Calculated properties

Within PBEsol, I substituting for Te (site 5 of 6) in Cd3Zn5Te8 [Pmm2] (1 in 16) (remark: doubtful) is found to have an energy of substitution of 0.6 eV.